DFT results

| Formula | Symmetry | Functional | Result |
|---|---|---|---|
| IrRhZn$_{4}$Si$_{2}$ | P$\bar{6}$m2, hexagonal | DFT (r2SCAN) | phonon contribution to the basal-plane electrical resistivity at 300 K 9.370 μΩ cm; e-ph resistivity at 300 K (I ∥ c) 67.69 μΩ cm; EPC constant λ 0.352; mean free path l$_{e}$ of conduction electrons at 300 K 13.27 nm |
| InGa$_{2}$ | Fd$\bar{3}$m, cubic | r2SCAN+D3(BJ) | electronic density of states near the Fermi level (within about 0.2 eV) 0.403 states/eV per atom |